When Pb2Cd2S3Te (Amm2) is calculated with HSE, the cell volume per atom is 30.8 Å³ per atom.
When orthorhombic Ag₂GeTe₃ (Cmc2₁) (-3% biaxial strain parallel to (100)) is calculated with CHGNet 0.3.0 (machine-learned potential) (remark: doubtful: it relaxed to a cell whose proportions differ from the given one's by over 8%), the strain energy is 2.019 meV atom⁻¹ and the average in-plane stress (tensile positive) is -0.272 GPa.
We ran MS2 on rhombohedral KScSSe (R3m) and found that its formation enthalpy is -1.86 eV atom⁻¹.
When Fe2CoPdNi4 (P4/mmm) is calculated with HSE, the net magnetic moment μ is 1.47 μ_B/atom.
We ran GGA-PBEsol on orthorhombic SrMgSi (Pnma) and found that its formation enthalpy is -0.43 eV atom⁻¹.
When rhombohedral WCo₃ (R-3m) is calculated with BEEF-vdW, the net magnetic moment μ is 0.23 μ_B/atom.
When tetragonal Mg₂SnSiN₄ (I-4) (-4.5% biaxial strain parallel to (001)) is calculated with G0W0+BSE, the n_BSE(589 nm) is 2.261.
When rhombohedral SnSi₆C₂Ge₅ (R3m) (under 6 GPa pressure) is calculated with GGA-PBEsol, the density of states N(E) averaged over approximately EF ± 0.4 eV is 0.099 states/eV per atom.